First-principles data

Q: What does r2SCAN give for NaAuF5 [P-1]?
A: The electron density-of-states effective mass is 13 m0, the electron effective density of states (Nc) at 300 K is 1.1e+21 cm⁻³, the E_CB2 − E_CB1 is 0.05 eV, the effective mass of a hole (m*h) is 28 m0, the valence-band density-of-states effective mass is 22 m0 and the valence band effective density of states Nv at 300 K is 2.6e+21 cm⁻³.

Q: What does r2SCAN give for Al4Ge2NiY [R-3m] (remark: metallic, and in good metals electrons carry most of the heat)?
A: The electronic thermal conductivity from the Wiedemann–Franz law at 300 K is 48 W/mK, the ratio of bulk to shear moduli (K/G) is 1.43, the longitudinal speed of sound is 6.37 km/s, the transverse speed of sound is 3.83 km/s, the mean sound speed is 4.23 km/s, the θ_Debye is 477 K and the minimum lattice contribution to the thermal conductivity is 1.1 W/mK.

Q: What does r2SCAN give for Ba2IrO6 [P63mc]?
A: The volume dependence of the magnetic moment, ∂ln m/∂ln V is 0.04 and the B is 75.1 GPa.

Task: estimate the r²SCAN+rVV10 result for Ba2AlCrTe5 [Cmc21].
Answer: mean atomic volume 33 Å³ per atom

Q: What does HSE06 give for As2NaRb5 [P63/mmc]?
A: The calculated band gap is 0.4 eV.

Q: What does r2SCAN give for Mg2AgGe [P4/mmm]?
A: The absorption cross section per particle volume (C_abs/V) for a small sphere immersed in water, 400 to 700 nm is 14 μm²/μm³ and the absorption cross section per particle volume (C_abs/V) for a small sphere immersed in water, 700 to 1350 nm is 1.6 μm²/μm³.

Task: estimate the r2SCAN result for Y4RuZn [C2/c].
Answer: N(EF) 0.81 per eV per atom

Q: What does r2SCAN give for AlGa2N3 [Imm2]?
A: The mean Bader atomic volume of gallium is 9.2 Å³, the mean Bader atomic volume of aluminum is 3.8 Å³ and the mean Bader atomic volume of nitrogen is 14.7 Å³.

Q: What does r2SCAN give for Nb2NiRh [P4/mmm]?
A: The absorption cross section per particle volume (C_abs/V) for a small sphere immersed in water, 400 to 700 nm is 12 μm²/μm³ and the absorption cross section per particle volume (C_abs/V) for a small sphere immersed in water, 700 to 1350 nm is 3.6 μm²/μm³.

Q: What does r²SCAN+U give for AsCuO6Rh [Cc]?
A: The mean Bader charge on copper atoms is 1.36 e, the mean Bader charge on rhodium atoms is 1.78 e, the mean Bader charge on arsenic atoms is 2.84 e and the mean Bader charge on oxygen atoms is -0.99 e.

Task: estimate the r2SCAN result for P4Pd4Zr3 [Pm].
Answer: mean Bader charge on zirconium atoms 1.74 e, mean Bader charge on palladium atoms -0.38 e and mean Bader charge on phosphorus atoms -0.93 e

Task: estimate the r2SCAN result for LiY2Ti2O5S2 [Immm].
Answer: intraband plasma frequency 1.95 eV, vF,rms 3.82 ×10⁵ m/s, figure of merit ρ0λ 50.8 ×10⁻¹⁶ Ω m², minimum plasma energy ħω_p 0.28 eV, ωp,max 2.83 eV and ρλ along the most favorable axis 24.8 ×10⁻¹⁶ Ω m²

Q: What does r2SCAN give for Ru5Al4Ge [P4/mmm]?
A: The N(EF) is 0.68 per eV per atom.

Task: estimate the r2SCAN result for Ir2MoZn [P4/mmm].
Answer: N(EF) 0.48 per eV per atom

Task: estimate the r2SCAN result for CoFeHfSc [F-43m].
Answer: absorption cross section per particle volume (C_abs/V) for a small sphere immersed in water, 400 to 700 nm 12 μm²/μm³ and absorption cross section per particle volume (C_abs/V) for a small sphere immersed in water, 700 to 1350 nm 4.5 μm²/μm³

Q: What does r2SCAN give for Ru2RhPt [Pmma]?
A: The ρλ product along the least favorable axis is 6.83 ×10⁻¹⁶ Ω m².